formula; space group; case; functional; surface energy [J m-2]
HoErOsB6(010) surface; #55; -; r2SCAN+rVV10; 3.06
CrAs; P63/mmc; (10-10) surface; r2SCAN meta-GGA; 1.39